First-principles data

r2SCAN run on HfRhSi (Pnma), (112) surface finished: surface energy = 2.1 J/m²
r2SCAN run on TaNbV2Ni2(211) surface (Amm2), spin polarization neglected finished: surface energy = 2.9 J/m²
r2SCAN run on CrB-type ZrAl(112) surface (Cmcm) finished: surface energy = 1.9 J/m²
r2SCAN run on Sr3Al2As4(100) surface (C2/c) finished: surface energy = 0.6 J/m²
r2SCAN run on Pr2NiGa12 (P4/nbm), (113) surface, no spin finished: surface energy = 1.0 J/m²
r2SCAN run on HfOsSi(121) surface (Ima2) finished: surface energy = 2.6 J/m²
LDA run on NaHgGe(11-1) surface (P21/c) finished: surface energy = 0.6 J/m²
r2SCAN run on LaPdSb(10-11) surface (P63/mmc) finished: surface energy = 1.0 J/m²
r2SCAN run on Ba3SrTi4O12(100) surface (I4mm) finished: surface energy = 1.2 J/m²
r2SCAN run on NaNd3GeS7(10-11) surface (P63) finished: surface energy = 0.8 J/m²
r2SCAN run on CaNiAl4 (Cmcm), (112) surface, no spin finished: surface energy = 1.3 J/m²
r2SCAN run on MnCo2Ga8(310) surface (Cmmm) finished: surface energy = 1.1 J/m²
r2SCAN+rVV10 run on AgBi3Te5(11-20) surface (P3m1) finished: surface energy = 0.6 J/m²
r2SCAN+rVV10 run on ordered Hg0.25Cd0.75Te(103) surface (I-42m) finished: surface energy = 0.5 J/m²
r2SCAN+rVV10 run on 1T-Nb2CS2(0001) surface finished: surface energy = 0.2 J/m²
r2SCAN run on HeLu2Hf2O7(110) surface (Fd-3m) finished: surface energy = 1.0 J/m²